Computed values

| formula | space group | experiment | theory | result |
|---|---|---|---|---|
| YAuO2 | R-3m | - | r2SCAN | NN Au–O separation 2.02 Å; NN Y–O separation 2.28 Å |
| ScY2Li3S6 | C2/m, #12 | - | r2SCAN | Bader volume averaged over Li sites 3.9 Å^3; Bader volume averaged over Y sites 14.0 Å^3; Bader volume averaged over Sc sites 10.2 Å^3; Bader volume averaged over S sites 31.0 Å^3 |
| ScAuS2 | C2/m, #12 | - | r2SCAN | E_f -1.31 eV atom⁻¹ |
| Ba4Si3Br2 | P21/c, #14 | - | r2SCAN+rVV10 | splitting of the top two valence bands 0.00 eV |
| Zn2PtHf | Cmcm, #63 | - | r2SCAN | average partial charge on hafnium by Bader partitioning 1.72 e; average partial charge on platinum by Bader partitioning -1.67 e; average partial charge on zinc by Bader partitioning -0.02 e |
| Nb2CoS4 | Pnnm, #58 | - | r2SCAN | volume per atom 16.7 Å^3/atom |
| SnCuAgTe3 | P21/m, #11 | - | r2SCAN+rVV10 | modulus of elasticity in shear 11.6 GPa; Young modulus 31.8 GPa; Poisson's ratio 0.37; ρ_calc 7.15 g/cc; bulk modulus 33.9 GPa; universal anisotropic index 13 |
| CaO2 | Pna21 | CaO2 (I4/mmm): density = 3.23 g/cm³ | r2SCAN | modulus of elasticity in shear 50.7 GPa; Young modulus 130 GPa; Poisson's ratio 0.28; ρ_calc 3.22 g/cc; bulk modulus 101 GPa; universal anisotropic index 0.18 |